First-principles data

r2SCAN meta-GGA gives SrLaAgSi3 (Fmmm) a shear modulus of 50.6 GPa, a Young's modulus of 124 GPa, a Poisson ratio of 0.22, a density of 5.01 g/cm³, a hydrostatic bulk modulus of 72.4 GPa and a universal anisotropy index of 0.17.
r²SCAN+rVV10 gives FrBi5S8 (francium bismuth sulfide) (C2/m, no. 12) a formation energy of -0.6 eV/atom.